Ca4Ga2Al [R-3m], (0001) surface, 16.7 Å film / r2SCAN meta-GGA / mean nearest-neighbour distance: 3.152 angstrom / vertical distance between the film's topmost and bottommost nuclei: 14.87 angstrom / shortest interatomic distance d_min: 3.116 angstrom
Fe-Co compound Fe5Co [P-3m1], (11-20) slab, 4.0 Å film / DFT (PBEsol) / mean nearest-neighbour distance: 2.356 angstrom / vertical distance between the film's topmost and bottommost nuclei: 1.980 angstrom / shortest interatomic distance d_min: 2.325 angstrom
rubidium lithium tin fluoride RbLiSnF6 [P312], (11-20) slab, 8.1 Å film / r2SCAN meta-GGA / mean nearest-neighbour distance: 1.973 angstrom / vertical distance between the film's topmost and bottommost nuclei: 7.621 angstrom / shortest interatomic distance d_min: 1.673 angstrom
MgRh3In2 [P4/mmm], (110) surface, 6.7 Å film / r2SCAN meta-GGA / mean nearest-neighbour distance: 2.687 angstrom / vertical distance between the film's topmost and bottommost nuclei: 4.750 angstrom / shortest interatomic distance d_min: 2.632 angstrom
In-Sn compound In2Sn7 [P-31m], (10-11) slab, 8.5 Å film / DFT (PBEsol) / mean nearest-neighbour distance: 3.088 angstrom / vertical distance between the film's topmost and bottommost nuclei: 6.697 angstrom / shortest interatomic distance d_min: 3.010 angstrom
Sc-Ni-Cu-Ga compound Sc4NiCu2Ga [R-3m], (11-20) slab, 4.5 Å film / r2SCAN meta-GGA / mean nearest-neighbour distance: 2.582 angstrom / vertical distance between the film's topmost and bottommost nuclei: 2.582 angstrom / shortest interatomic distance d_min: 2.473 angstrom
Sc-Co-Ga compound Sc5CoGa4 [P4/mmm], (110) slab, 9.1 Å film / r2SCAN meta-GGA / mean nearest-neighbour distance: 2.805 angstrom / vertical distance between the film's topmost and bottommost nuclei: 7.185 angstrom / shortest interatomic distance d_min: 2.564 angstrom
wolframite-type gallium tantalate, (001) slab, 7.4 Å film / HSE06 hybrid DFT / mean nearest-neighbour distance: 1.891 angstrom / vertical distance between the film's topmost and bottommost nuclei: 6.597 angstrom / shortest interatomic distance d_min: 1.820 angstrom